MACE-MPA-0 (machine-learned potential) gives AlGa₃Mn₂Ti₂ (I4mm, no. 107) a transverse speed of sound in a polycrystal of 3.145 km/s and an elastic Debye temperature of 425.1 K.